Computed values

Compound, System, Method, Remark, Mean effective coordination number of Mg, Mean bond length of Mg [Å], Mean Bader charge of Mg [e], Shortest distance from Mg to O vacancy [Å], Mean change in the bond vectors far from the dopants [Å]
a free-standing (101) film of 6 cation layers cut from tetragonal (P42/nmc) HfO2, "indexed on a 3.6 × 3.6 × 5.2 Å cell, bare, doped with 1 Mg for Hf and 1 O vacancy per 45 Å² cell, dopants in the outermost cation layer", r2SCAN+rVV10, not checked against measurements; includes the doped film's leaving its phase, 4.5, 2.109, 1.72, 3.82, 0.49